DFT results

LaNbReO6 [C2/m] by DFT (r2SCAN) => magnetic moment per atom 0.00 μB per atom